Simulation summary

crystal  symmetry  case  functional  remark  result
Sn3Ge4Se4Te3  No. 160  (0001) biaxial strain, ε = +1.6%  SevenNet-0 (machine-learned potential)  -  volume 28 Å3/atom
intermetallic Y2Pd2Pb  No. 127  +1% strain applied along the [001] axis  DFT-PBEsol  doubtful  electronic DOS in a window of about ±0.2 eV centered on the Fermi energy 0.559 states/eV per atom; E_strain 0.532 meV atom⁻¹
intermetallic W3Mn3Pt2  No. 187  -  MACE-MPA-0 (machine-learned potential)  without LO-TO splitting  top zone-centre optical mode 189 cm-1
barium strontium zirconium oxide (BaSrZr2O6)  No. 44  -  DFT-r2SCAN  doubtful  hole eff. mass (directional harmonic avg.) 2.374 mₑ